Calculated properties

formula  symmetry  method  bulk modulus K [GPa]
MgZnGe  P63/mmc  PBEsol  51